MoZrSi2C4 in P3m1 by DFT (r2SCAN) => computed band gap 0.0 eV
BAl6P2As5 in Imm2 by TASK => computed smallest direct gap 1.296 eV